{"compound": "monoclinic AlPSe4", "space_group": "C2", "system": "neutral Al vacancy defect, 36-atom cell, from the pure elements", "method": "LDA", "remark": "doubtful: it includes the strain energy of another functional's geometry", "defect formation energy [eV]": 3.62}
{"compound": "4H-GeC", "space_group": "P63mc", "system": "neutral Ge vacancy (site 1 of 2), under -2% of biaxial strain in the (0001) plane, 32-atom cell", "method": "HSE06+D3(BJ)", "calculated largest energy gap near the Fermi level [eV]": 0.886, "calculated energy gap between occupied and unoccupied states [eV]": 0.000}
{"compound": "orthorhombic B2FeNi", "space_group": "Pmc21", "method": "PBEsol", "remark": "doubtful", "DOS within ~0.2 eV of E_F [states/eV per atom]": 0.237}
{"compound": "orthorhombic GePd2Si", "space_group": "Pmn21", "system": "(100) slab, 6.9 Å film", "method": "PBEsol", "DOS within ~0.2 eV of E_F [states/eV per atom]": 0.374}